DFT results

[RPA@PBEsol] tetragonal CoNiIr2 [P4/mmm, No. 123] (remark: doubtful: it includes the strain energy of another functional's geometry): enthalpy of mixing ΔH_mix from the Pm-3m end members CoIr3 and CoNi3 = 43.51 meV atom⁻¹